Simulation summary

Calculations on the reaction Zn(C2H5)Cl* → ZnCl* + C2H5* on Co(0001) with harmonic transition-state theory on rev-vdW-DF2 (remark: this method missed its lab check on barriers; only an estimate, as no saddle converged; a reactant or product has no intact minimum) yield a log10 of the reverse rate constant in s⁻¹ at 300 °C, per site at unit coverages of 5.4. With harmonic transition-state theory on RPBE//rev-vdW-DF2, we obtain for the reaction SiH2Cl2* → SiH2Cl* + Cl* on Rh(211) (remark: a bond is so stretched that an adsorbate may be little more than its pieces; it probably has a faster way to split; the saddle is mainly another motion than the bond's breaking; further bonds break past the saddle) a log10 of the reverse rate constant in s⁻¹ at 300 °C, per site at unit coverages of -7.3. Calculations on the reaction CHC* → C2* + H* on Al/Co-terminated CoAl(110) with harmonic transition-state theory on rev-vdW-DF2 (remark: this method missed its lab check on barriers; the program warned about an electronic state) yield a log10 of the reverse rate constant in s⁻¹ at 300 °C, per site at unit coverages of 4.2. Calculations on the dissociation of adsorbed MoCl5 into adsorbed MoCl4 and Cl on B-precovered Mo(110) (23.2 B atoms per nm²) (1.12 nm² cell) with harmonic transition-state theory on r2SCAN+rVV10//rev-vdW-DF2 (remark: the same calculation in rev-vdW-DF2 missed its lab check on clean surfaces' barriers; an adsorbed state may be short-lived; the saddle is mainly another motion than the bond's breaking; further bonds break past the saddle) yield a log10 of the reverse rate constant in s⁻¹ at 300 °C, per site at unit coverages of -16.5. With harmonic transition-state theory on rev-vdW-DF2, we obtain for the reaction TiI4* + Si* → TiI3* + SiI* on Si/Ti-terminated C54-TiSi2(131) (axes a < b < c) (remark: this method missed its lab check on barriers; the surface itself rearranges; close to its periodic image, so may depend on the cell's size) a log10 of the reverse rate constant in s⁻¹ at 300 °C, per site at unit coverages of 7.5. Calculations on the reaction Ir(C2H4)(Cp)* → Ir(C2H4)* + (Cp)* on Ir(211) with harmonic transition-state theory on optB88-vdW//rev-vdW-DF2 (remark: the same calculation in rev-vdW-DF2 missed its lab check on barriers; no saddle, as the path falls straight to the products) yield a log10 of the reverse rate constant in s⁻¹ at 300 °C, per site at unit coverages of 3.5. Calculations on the surface reaction Mo(NH2)(OH)(ads) + H(ads) → Mo(NH2)(ads) + H2O(ads) on Mo/N-terminated β-Mo2N(001) with harmonic transition-state theory on optB88-vdW//rev-vdW-DF2 (remark: the same calculation in rev-vdW-DF2 missed its lab check on barriers; a much lower path may exist) yield a log10 of the reverse rate constant in s⁻¹ at 300 °C, per site at unit coverages of 8.0. With harmonic transition-state theory on RPBE//rev-vdW-DF2, we obtain for the decomposition of adsorbed SiF3CH3 to adsorbed SiF2CH3 and adsorbed F on silicon-terminated tetragonal MoSi2(112) with 14.5 preadsorbed fluorine atoms per square nanometer (1.24 nm² cell) (remark: the surface itself rearranges; the layer rearranges into a higher form than its reference, and a lower one may exist; an adsorbed state may be short-lived; the layer has a lower arrangement that the search missed; counts from the reactant's rearranged layer; the top may be too high, as its layer is in a higher form than the reactant's; may include a further rebuilding of the surface) a log10 of the reverse rate constant in s⁻¹ at 300 °C, per site at unit coverages of 4.8. With harmonic transition-state theory on RPBE//rev-vdW-DF2, we obtain for the reaction SiF2(CH3)2* → SiF(CH3)2* + F* on Ru(0001) (remark: DFT didn't follow the whole path) a log10 of the reverse rate constant in s⁻¹ at 300 °C, per site at unit coverages of 9.4 and a log10 γ at 300 °C, γ = reaction probability per gas-surface collision of -17.1. With harmonic transition-state theory on r2SCAN+rVV10//rev-vdW-DF2, we obtain for the surface reaction O2(ads) → 2 O(ads) on Si-terminated WSi2(112) (tetragonal phase) (remark: the same calculation in rev-vdW-DF2 missed its lab check on barriers; the surface itself rearranges; it probably has a faster way to split; no saddle, as the path falls straight to the products; a reactant or product has no intact minimum) a log10 of the reverse rate constant in s⁻¹ at 300 °C, per site at unit coverages of -23.5. With harmonic transition-state theory on RPBE//rev-vdW-DF2, we obtain for HCO* → CH* + O* on the Si-terminated TaSi2(10-12) surface (remark: the surface itself rearranges) a log10 of the reverse rate constant in s⁻¹ at 300 °C, per site at unit coverages of -5.2. Calculations on the reaction NbH3Cp2* + H* → NbH3(Cp)* + CpH* on Si-terminated NbSi2(10-12) with harmonic transition-state theory on r2SCAN+rVV10//rev-vdW-DF2 (remark: the same calculation in rev-vdW-DF2 missed its lab check on barriers; the surface itself rearranges; the saddle is only one stage's, and another may be higher; the barrier may be far too high, as the path may not begin at the reactant's lowest pose; DFT didn't follow the whole path) yield a log10 of the reverse rate constant in s⁻¹ at 300 °C, per site at unit coverages of -13.2. Calculations on the surface reaction SiCl4* → SiCl3* + Cl* on the Si-terminated IrSi(011) surface (axes b < a < c) with harmonic transition-state theory on RPBE//rev-vdW-DF2 yield a log10 of the reverse rate constant in s⁻¹ at 300 °C, per site at unit coverages of -8.4 and a log10 γ at 300 °C, γ = reaction probability per gas-surface collision of -15.6. Calculations on the surface reaction Al(CH3)2Br_ads → Al(CH3)Br_ads + CH3_ads over W(110) with harmonic transition-state theory on r2SCAN+rVV10//rev-vdW-DF2 (remark: the same calculation in rev-vdW-DF2 missed its lab check on barriers; a bond is so stretched that an adsorbate may be little more than its pieces; no saddle, as the path falls straight to the products; a reactant or product has no intact minimum) yield a log10 of the reverse rate constant in s⁻¹ at 300 °C, per site at unit coverages of 7.3. With harmonic transition-state theory on r2SCAN+rVV10//rev-vdW-DF2, we obtain for acetylacetonate release SiCl3OC(CH3)(CHC(CH3)(O))* → acac* + SiCl3* on mixed Co/Si-terminated CoSi(100) (acac: acetylacetonate) (remark: the same calculation in rev-vdW-DF2 missed its lab check on barriers; only an estimate, as no saddle converged; the slab's lower magnetic state isn't used) a log10 of the reverse rate constant in s⁻¹ at 300 °C, per site at unit coverages of 0.3 and a log10 γ at 300 °C, γ = reaction probability per gas-surface collision of 0.0. Calculations on the Langmuir–Hinshelwood reaction between Al(N(CH3)2)3* and TiI4* giving Al(N(CH3)2)3I* and TiI3* on an Al-terminated γ-TiAl(110) slab with harmonic transition-state theory on optB88-vdW//rev-vdW-DF2 (remark: the same calculation in rev-vdW-DF2 missed its lab check on barriers; the program warned about an electronic state; close to its periodic image, so may depend on the cell's size) yield a log10 of the reverse rate constant in s⁻¹ at 300 °C, per site at unit coverages of 3.9. With harmonic transition-state theory on rev-vdW-DF2, we obtain for the reaction Ti(cyclo[CCHCHCHCH])Cl3* → TiCl3* + cyclo[CCHCHCHCH]* on Si-terminated TiSi(210) (axes b < c < a) (remark: this method missed its lab check on barriers) a log10 of the reverse rate constant in s⁻¹ at 300 °C, per site at unit coverages of 10.5. With harmonic transition-state theory on optB88-vdW//rev-vdW-DF2, we obtain for the reaction Rh(CH3CH(CH2)CH3)(PF3)2* → Rh(CH3C(CH2)CH3)(PF3)2* + H* on Al/Rh-terminated RhAl(110) (remark: the same calculation in rev-vdW-DF2 missed its lab check on barriers; a bond is so stretched that an adsorbate may be little more than its pieces; further bonds break past the saddle) a log10 of the reverse rate constant in s⁻¹ at 300 °C, per site at unit coverages of 5.3. Calculations on Si3H8(a) + F(a) → SiH3SiH2SiH2(a) + HF(a) on Mo5Si3(110) (Si-terminated) with harmonic transition-state theory on rev-vdW-DF2 (remark: this method missed its lab check on barriers; a bond is so stretched that an adsorbate may be little more than its pieces; only an estimate, as no saddle converged; a reactant or product has no intact minimum) yield a log10 of the reverse rate constant in s⁻¹ at 300 °C, per site at unit coverages of 12.2. With harmonic transition-state theory on RPBE//rev-vdW-DF2, we obtain for the reaction Al(CH3)2Cl* → Al(CH3)Cl* + CH3* on Ni(111) (remark: it probably has a faster way to split) a log10 of the reverse rate constant in s⁻¹ at 300 °C, per site at unit coverages of 7.9 and a log10 γ at 300 °C, γ = reaction probability per gas-surface collision of -4.0. With harmonic transition-state theory on rev-vdW-DF2, we obtain for the elementary step AlClI2* → AlI2* + Cl* at the Al/Ni-terminated (110) surface of NiAl (remark: this method missed its lab check on barriers) a log10 of the reverse rate constant in s⁻¹ at 300 °C, per site at unit coverages of 11.4 and a log10 γ at 300 °C, γ = reaction probability per gas-surface collision of 0.0. Calculations on the reaction HI* + O* → OH* + I* on Al-terminated θ-CuAl2(001) with harmonic transition-state theory on optB88-vdW//rev-vdW-DF2 (remark: the same calculation in rev-vdW-DF2 missed its lab check on barriers; a lower minimum than the products' lies just after the saddle) yield a log10 of the reverse rate constant in s⁻¹ at 300 °C, per site at unit coverages of 6.5. Calculations on the conversion of the adsorbates Al(CH3CH(CH2)CH3)3Cl and Ta(CH3)3Cl into the adsorbates Al(CH3CH(CH2)CH3)2Cl and Ta(CH3CH(CH2)CH3)(CH3)3Cl on Al3Ta(110) terminated by aluminum with harmonic transition-state theory on optB88-vdW//rev-vdW-DF2 (remark: the same calculation in rev-vdW-DF2 missed its lab check on barriers; a pose with a barely broken bond is lower) yield a log10 of the reverse rate constant in s⁻¹ at 300 °C, per site at unit coverages of -1.5. With harmonic transition-state theory on optB88-vdW//rev-vdW-DF2, we obtain for Ti(C2H5)Br3(a) + H(a) → TiBr3(a) + C2H6(a) on Al3Ti(110) (Al-terminated) (remark: the same calculation in rev-vdW-DF2 missed its lab check on barriers; the program warned about an electronic state) a log10 of the reverse rate constant in s⁻¹ at 300 °C, per site at unit coverages of 1.3.